{"compound": "Al₂O₃ on the As-terminated (001) face of In₀.₅Ga₀.₅As", "system": "As atom (bonded to 1 Ga at 2.47 Å, 1 As at 2.50 Å and 1 In at 2.65 Å; 5.1 Å from the defect's centre; 0.9 Å into the In0.5Ga0.5As from the interface) at a regular As-As bond with added F (charge -1; 0.2 Å into the In0.5Ga0.5As from the interface) in a stack", "method": "HSE06", "remark": "one small model of the interface; the alloy is an ordered stand-in; the passivant doesn't stay bonded at the defect", "intrinsic-atomic-orbital (IAO) charge of As (ground state) [e]": -0.13}